Calculated properties

| formula | symmetry | theory | result |
|---|---|---|---|
| Pt2IBr3 | P1 | DFT (r2SCAN) | average distance between Br and its 2 nearest neighbours 2.459 Å |
| BeZnI3Br | P1 | HSE06+D3 | average distance between Br and its 2 nearest neighbours 2.323 Å |
| LuAlBr5Cl | P1 | HSE06+D3 | average distance between Br and its 2 nearest neighbours 2.629 Å |
| CsCaBr2Cl | Cmmm | DFT (r2SCAN) | average distance between Br and its 2 nearest neighbours 2.875 Å |
| Pt4I5Br3 | P1 | DFT (r2SCAN) | average distance between Br and its 2 nearest neighbours 2.470 Å |
| Rb2LiIrI5Br | Cm | DFT (r2SCAN) | average distance between Br and its 2 nearest neighbours 2.564 Å; average distance between I and its 2 nearest neighbours 2.839 Å |
| SrH4O2Br2 | C2/m | DFT-PBEsol | average distance between Br and its 2 nearest neighbours 2.279 Å |
| K2LiScI5Br | Cm | DFT (r2SCAN) | average distance between Br and its 2 nearest neighbours 2.680 Å; average distance between I and its 2 nearest neighbours 2.956 Å |
| Zn3AsBr3 | Pm | DFT (r2SCAN) | average distance between Br and its 2 nearest neighbours 2.536 Å |
| KCdSbBrCl5 | P1 | DFT (r2SCAN) | average distance between Br and its 2 nearest neighbours 2.794 Å |
| Rb2CaBrClI2 | Immm | hybrid DFT (HSE06) | average distance between Br and its 2 nearest neighbours 2.848 Å |
| Ba2O8I3Br | C2 | DFT (r2SCAN) | average distance between Br and its 2 nearest neighbours 1.728 Å; average distance between I and its 2 nearest neighbours 1.869 Å |